DFT results

| formula | space group | case | functional | remark | diffusion barrier in the (001) plane without zero-point correction [eV] | migration energy E_m within the (001) plane including r2SCAN ZPE [eV] |
|---|---|---|---|---|---|---|
| tetragonal Al3Nb | No. 139 | migration of the B interstitial | r2SCAN+rVV10 on rescaled r2SCAN geometries | not checked against measurements | 2.33 | 2.27 |